Simulation summary

In6PSb5 [C222] (sheared by +4.5% between the [100] and [010] axes) was studied in PET-MAD-S 1.6+D3(BJ) (machine-learned potential) (remark: without LO-TO splitting), where its highest optical phonon frequency at Γ equals 291 cm⁻¹.

NaMgLa2 [Pmm2] was studied in HSE06 (remark: without LO-TO splitting), where its highest optical phonon frequency at Γ equals 163 cm⁻¹.

MgCd2HgTe4 [Pm] (pressure: 6 GPa) was studied in PBE0 (remark: without LO-TO splitting), where its highest optical phonon frequency at Γ equals 300 cm⁻¹.

MnP-type WP [Pnma] (biaxial ε∥ = -2%, (010) plane) was studied in HSE06 (remark: without LO-TO splitting), where its highest optical phonon frequency at Γ equals 461 cm⁻¹.